Crystal, Symmetry, Method, Remark, Net magnetic moment [μB per atom]
orthorhombic NiMg2Sc, Cmcm, r²SCAN, -, 0.00
ullmannite-type IrSbSe, P213, r2SCAN+D4, -, 0.00
orthorhombic PtY3, Pnma, r²SCAN, -, 0.14
Sc4GeTe4, C2/m, r²SCAN, -, 0.00
monoclinic In2Te2Se, Cc, r2SCAN+rVV10, -, 0.00
tetragonal Ba5As3O, I4/mcm, r²SCAN, -, 0.00
orthorhombic MgTe2O5, Pbcn, r²SCAN, -, 0.00
orthorhombic AlFeHf, Amm2, r²SCAN, the magnetic order is undecided, 0.00
orthorhombic In2PbK2O6, Cmcm, r²SCAN, -, 0.00
orthorhombic Sc4AsS3, Cmmm, r²SCAN, -, 0.00
orthorhombic AlLa3O6, Cmc21, r2SCANh, -, 0.00
cubic Mo2Sc, Fd-3m, r²SCAN, -, 0.00
PaSc, P4/mmm, r2SCAN+rVV10, the magnetic order is undecided, 0.00
monoclinic Bi2Y2O, C2/m, r2SCAN+rVV10, -, 0.00
orthorhombic Sc2SeS2, Fddd, r2SCAN+rVV10, -, 0.00
monoclinic Zr5ScN4, C2/m, r²SCAN, -, 0.00
orthorhombic In7La3, Cmmm, r²SCAN, -, 0.00
tetragonal BiCe3O4, P4/mmm, r²SCAN, -, 0.00
(C5H6N5)2Cl2·H2O, P2/c, HSE06+D3, -, 0.00
tetragonal Bi2CrTi4, I4/mcm, r2SCAN+rVV10, the magnetic order is undecided, 0.03
tetragonal Cu2Ti3, I4/mmm, r²SCAN, -, 0.00
cadmium germanium phosphide chalcopyrite, -, HSEsol, -, 0.00
orthorhombic Bi3Sc4Te, Cmmm, r²SCAN, -, 0.00
rhombohedral ZnSc2S, R-3m, r²SCAN, -, 0.00
rhombohedral Ge3Te4, R-3m, rev-vdW-DF2, -, 0.00
trigonal Hg7MgO8, P3m1, HSE, -, 0.00
orthorhombic RhW, Pmma, GGA-PBEsol, -, 0.00
Mn3Fe2, R-3m, r²SCAN, the magnetic order is undecided, 0.00
trigonal Bi2Te, P-3m1, rev-vdW-DF2, -, 0.00
monoclinic HgGeSe, P21/m, r2SCAN+rVV10, -, 0.00
tetragonal VHgLiO4, P-421m, r2SCAN+rVV10, -, 0.00
Mg6Ag5Tl, Cmmm, r²SCAN, -, 0.00